First-principles data

Within MACE-MPA-0 (machine-learned potential), Li3Ag3NAs in P3m1, No. 156 is found to have a lowest optical phonon at the zone centre (negative if imaginary) of -120.9 cm⁻¹.

Cr2SbTe in P-6m2, No. 187 was studied in PBEsol, where its formation energy equals 0.10 eV/atom.

Within PBE, MoCoAl in P31m, No. 157 is found to have a volume of 13.7 Å³/atom.

Ga3AlO6 in R3, No. 146 (+0.8% biaxial strain in the (0001) plane) was studied in r²SCAN, where its strain normal to the (0001) plane equals -0.547 %.

Within MEAM (force field), Fe2CoNi in P4/mmm is found to have a lowest optical phonon at the zone centre (negative if imaginary) of 197.1 cm⁻¹.

Within PBE, copper pyroarsenate (Cu2As2O7) in C2, No. 5 (-1% biaxial strain in the (100) plane) (remark: not the ground state) is found to have a density of states within about 0.4 eV of the Fermi level of 0.158 states/eV per atom, a spin polarisation near the Fermi level of -1.26 %, a largest spin moment on one atom of 0.590 μB, an energy relative to the unstrained cell of 1.033 meV/atom and a mean in-plane stress, positive in tension of -1.270 GPa.

manganese bismuth (MnBi) in P6_3/mmc, No. 194 (-2.25% biaxial strain in the (11-20) plane, other dimensions held) was studied in LDA, where its mean distance to the nearest neighbour equals 2.700 Å, its shortest distance from Mn to its first shell of neighbours equals 2.689 Å and its longest distance from Mn to its first shell of neighbours equals 2.719 Å.

SnPbSSe in Pmc2_1, No. 26 was studied in rVV10, where its density equals 6.485 g/cm³, its mean distance to the nearest neighbour equals 2.741 Å, its lattice constant a equals 4.269 Å, its lattice constant b equals 4.402 Å, its lattice constant c equals 11.91 Å and its mean distance from the Pb site to its 3 nearest neighbours equals 2.909 Å.

Ni2GeSi in P2_1, No. 4 was studied in PBE, where its formation energy equals -0.27 eV/atom.

Ta3Nb2C5 in C2/m (-1.2% biaxial strain in the (010) plane) was studied in PET-OMat-S (machine-learned potential), where its energy relative to the unstrained cell equals 6.153 meV/atom and its mean in-plane stress, positive in tension equals -7.295 GPa.

Within HSE06@PBE, a sheet of Sn2S3Se (remark: doubtful) is found to have an electron affinity of 4.84 eV.

Within Stillinger-Weber (force field), CdZnSSe in Pmc2_1, No. 26 (+2.4% uniaxial strain along [010], other dimensions held) is found to have an energy relative to the unstrained cell of 4.973 meV/atom and a uniaxial stress, positive in tension of 2.802 GPa.

K3AuH4O4 in Imm2, No. 44 was studied in SevenNet-l3i5 (machine-learned potential) (remark: without LO-TO splitting), where its highest zone-center phonon equals 3592 cm-1.

TiHfCN in R3m, No. 160 was studied in PBEsol, where its density of states within about 0.2 eV of the Fermi level equals 0.296 states/eV per atom and its mean Fermi velocity equals 6.715 10⁵ m/s.

Within PBEsol, hafnium germanate (HfGeO4) in P-42_1m, No. 113 is found to have a static dielectric constant of 24.2.

In2CO in R3m was studied in SevenNet-l3i5 (machine-learned potential), where its bulk modulus equals 99 GPa.

Within LAK, Pb4Sb2O in I4/mmm, No. 139 (remark: doubtful: it includes the strain energy of another functional's geometry) is found to have a formation energy of -0.28 eV/atom.

Within HSE03, hafnium silicate (HfSiO4) in Cmmm, No. 65 is found to have a calculated smallest direct gap of 3.266 eV.

Sc2GaN3 in I4/mmm, No. 139 was studied in r²SCAN, where its volume equals 10.9 Å³/atom.

GeSiO4 in Cc, No. 9 (+2% biaxial strain in the (100) plane, other dimensions held) was studied in revTPSS, where its electron effective mass equals 0.56 m_e.

GeSi3 in C2/m, No. 12 (at 2 GPa) was studied in r²SCAN, where its lattice constant a equals 12.79 Å, its lattice constant b equals 3.859 Å, its lattice constant c equals 6.674 Å, its density equals 3.213 g/cm³, its mean distance to the nearest neighbour equals 2.345 Å and its shortest distance from Ge to its first shell of neighbours equals 2.370 Å.

zinc silicon nitride (ZnSiN2) in P-6m2, No. 187 was studied in PBE+D3(BJ), where its volume equals 11.5 Å³/atom.

Fe9PtPd2 in P4/mmm, No. 123 was studied in PBEsol, where its volume equals 12.5 Å³/atom.

GaAlAsSb in R3m was studied in PBEsol, where its hole mass (harmonic mean over directions) equals 0.110 m_e.